According to HSE06 hybrid DFT, the Sn-Lu pair (Sn_Hf–Lu_Hf) in monoclinic HfO2 (charge +1, spin 1, about C1 symmetry, nucleus: Sn with 6 O at 2.00 to 2.14 Å, part of the defect, 4.49 Å from the atom with the most spin) (remark: the isotropic part lacks core polarization) has a principal ¹¹⁹Sn hyperfine value (smallest in size) of 51.1 MHz, a principal ¹¹⁹Sn hyperfine value (middle in size) of 52.3 MHz and a principal ¹¹⁹Sn hyperfine value (largest in size) of 61.5 MHz.
At the HSE06 hybrid DFT level, the In-In pair (In_Sn–In_Sn) in rutile SnO2 (charge +1, spin 3/2, about C1 symmetry, nucleus: Sn with 6 O at 2.00 to 2.13 Å, 2.13 Å from the atom with the most spin) (remark: a lower, rearranged state exists; a state with opposed spins is lower; the ground state is unsure; the isotropic part lacks core polarization) shows a principal ¹¹⁹Sn hyperfine value (smallest in size) of 45.1 MHz, a principal ¹¹⁹Sn hyperfine value (middle in size) of 47.5 MHz and a principal ¹¹⁹Sn hyperfine value (largest in size) of 52.2 MHz.